Si$_4$Ta$_3$Zr$_2$ (P2$_1$/c, no. 14); r2SCAN; shortest distance between two atoms: 2.415 Å
BaFO$_2$ (R3m, no. 160), neutral O vacancy (5-fold site), relative to the pure elements, supercell of 32 atoms; SevenNet-0 (machine-learned potential); formation energy: 0.79 eV
F$_6$HgMn (R$\bar{3}$, no. 148), neutral F self-interstitial, 32-atom host supercell; r2SCAN; largest shift of a host atom: 0.566 Å
Ti2CoNi2Si4 (P3m1); SevenNet-0 (machine-learned potential); volume: 13.8 Å³/atom